Computed values

At the LDA level, a neutral O vacancy in H2CdO2 (P-3m1) (under -1.6% of biaxial strain in the (0001) plane (on the ordered crystal's own axes), 45-atom cell, from the pure elements) (remark: doubtful: it includes the strain energy of another functional's geometry) shows a ΔE_f of 3.72 eV. According to PBE, a (11-20)-oriented trigonal MgHgZnS3 surface (P3m1, trigonal) (7.9 Å thick film) has an EA of 3.92 eV. According to PBEsol, Hg replacing Ga (HgGa) in hexagonal Cu6GaSn (P-6m2, hexagonal) (substituted fraction x = 1/6) has a density of electronic states g(E) within roughly 0.4 eV on either side of the Fermi level of 0.283 states/eV per atom. At the PBEsol level, a neutral P-on-Sb antisite in InGaPSb (Pmm2) (32-atom cell) shows a calculated occupied-unoccupied gap of 0.000 eV.